DFT results

[DFT-r2SCAN] NiScSb2 (No. 129): absolute value of eQV_zz/h at the nickel nucleus = 5.45 MHz, maximum nickel nuclear quadrupole resonance (NQR) frequency = 2.73 MHz
[GW (G₀W₀@r2SCAN)] Li3Ba2NbN4 (C2/c): calculated minimum direct energy gap = 3.75 eV, Z_VBM = 0.75, quasiparticle residue at the bottom of the conduction band = 0.80, calculated band gap with SOC = 3.64 eV, calculated direct gap E_g,dir with spin-orbit coupling included = 3.74 eV
[DFT-r2SCAN] Pd5BaSi2 (No. 71): bulk elastic modulus = 95 GPa
[DFT-HSE06] CrAgOF4 (No. 2): calculated bandgap energy = 0.0 eV
[r2SCAN+rVV10] Ce2H2BrCl3 (P3m1): μ_0M = 0.13 T
[r2SCAN+rVV10] BaSe2 (No. 12): energy above the convex hull = 45 meV atom⁻¹, cohesive energy per atom = 4.14 eV atom⁻¹, ρ_calc = 5.15 g/cc; vs measured: BaSe2 (ThC2 type, C2/c): density 4.94 g/cm³ (X-ray diffraction)
[r2SCAN+U] Ce3Na2Br8 (No. 1): ΔH_f = -1.9 eV atom⁻¹
[r2SCAN+rVV10] LaSr2N2 (No. 166): mean Bader charge on strontium atoms = 1.00 e, mean Bader charge on lanthanum atoms = 1.81 e, mean Bader charge on nitrogen atoms = -1.90 e